crystal & symmetry & system & theory & result \\
\hline
Ge7Si & P-4m2 & +1% uniaxial strain along [100] & r2SCAN & theoretical minimum direct band gap 0.637 eV \\
Cu$_{2}$LuSi & Cmcm, No. 63 & (100) in-plane biaxial strain of +1% & PBEsol & volume per atom 15.4 Å³/atom \\